DFT results

Task: estimate the HSE06@PBE result for wurtzite GaAs [P63mc] (-2.25% uniaxial strain along [11-20], other dimensions held).
Answer: theoretical smallest direct gap 1.428 eV
In the lab, unstrained GaAs (cubic, F-43m) shows a band gap of 1.42 eV (direct).

Task: estimate the PET-OMat-S (machine-learned potential) result for CaF2-type CoSi2 (remark: without LO-TO splitting).
Answer: highest Γ-point phonon frequency 342 cm-1

Q: What does GGA-PBE give for wurtzite InN?
A: The bulk elastic modulus is 122 GPa.
Experiment gives it a bulk modulus of 125 GPa (wurtzite, X-ray diffraction).

Task: estimate the HSE06@PBE result for As2Ga3P [P3m1, trigonal] (-1.5% biaxial strain parallel to (0001)).
Answer: theoretical smallest direct gap 1.425 eV

Q: What does r²SCAN give for HfSe4Ti [P21/m, monoclinic] (P21/m chemical order, 25% hetero-pairs) (remark: doubtful: it includes the strain energy of another functional's geometry)?
A: The enthalpy of formation is -1.28 eV per atom.

Q: What does SevenNet-l3i5+D3(BJ) (machine-learned potential) give for Mg4O5Zn [R-3m, rhombohedral] (+1.5% biaxial strain parallel to (10-10))?
A: The atomic volume is 9.6 Å3/atom.

Q: What does MACE-MPA-0 (machine-learned potential) give for GeS4Sn [I-4, tetragonal]?
A: The enthalpy of formation is -0.33 eV per atom.

Q: What does GGA-PBE give for BiK2O6Ta [P4/mmm, tetragonal] (remark: doubtful)?
A: The density of states within about 0.2 eV of the Fermi energy is 0.219 states/eV per atom.